Calculated properties

Crystal	Space group	Functional	Result
Zr6RhS2 (zirconium rhodium sulfide)	#58	r2SCAN	ħω_p 2.48 eV; rms electron group velocity at E_F 2.55 ×10⁵ m/s; bulk resistivity × electron mean free path 23.2 ×10⁻¹⁶ Ω m²; minimum unscreened plasma frequency 1.22 eV; highest plasma frequency ω_p in any direction 3.86 eV; resistivity scaling figure of merit ρλ for the best axis 10.7 ×10⁻¹⁶ Ω m²
Rb2VOF5	I4mm	r2SCAN	E(VB) − E(VB−1) 0.00 eV